Simulation summary

At the HSE level, a Mn atom occupying a Si lattice site (Mn_Si) in zinc-blende SiC (remark: this method missed its lab check) shows a q_max (stable charge states) of 1 e.